Computed values

Co₂HfSi₂ (I4/mmm, No. 139), (100) slab, 5.5 Å thick layer by PBEsol -> surface formation energy 2.87 J/m²
RhSi (P2₁/c, No. 14), (010) slab, 4.6 Å thick layer by PBE -> surface formation energy 1.62 J/m²